Simulation summary

crystal	system	method	remark	infrared intensity (per cell, summed over both in-plane directions) [km/mol]
NH2/H-terminated AlN(10-10) (one NH2 on each surface Al, one H on each surface N)	band of the antisymmetric N-H stretch of weakly hydrogen-bonded NH2 bonded to Al (4 modes per cell) at the reacting site after the step N-H* + MoO2Cl2 → N-MoO2Cl* + HCl, 0.9 nm² cell	DFT-PBEsol	not checked against measurements; the product may have lower forms; rough, from few k-points	290